Calculated properties

Experiment gives Co3(AsO4)2 (phase not stated) a formation enthalpy of -1864.3 kJ/mol (298.15 K). r2SCAN+rVV10 predicts that cobalt orthoarsenate (R-3m, rhombohedral) has a ΔE$_f$ of -1.32 eV/atom.
r2SCAN predicts that La$_3$MnFeS$_7$ (P6$_3$, hexagonal) has a ΔE$_f$ of -1.89 eV/atom.
PBE predicts that ZrW3C4 (P63/mmc) has a ΔE$_f$ of -0.27 eV/atom.
r2SCAN gives SrTcCoSi$_2$ (P4/nmm, tetragonal) a ΔE$_f$ of -0.42 eV/atom.
r2SCAN gives NaTCM (R-3c, rhombohedral) a ΔE$_f$ of 0.14 eV/atom.
r2SCAN predicts that CaFe$_3$O$_6$ (C2/m, monoclinic) has a ΔE$_f$ of -1.86 eV/atom.
PBEsol predicts that V$_3$FeAs$_2$ (P-4m2, tetragonal) has a ΔE$_f$ of -0.40 eV/atom.
r2SCAN predicts that gadolinium dodecaboride (Fm-3m, cubic) has a ΔE$_f$ of -0.25 eV/atom.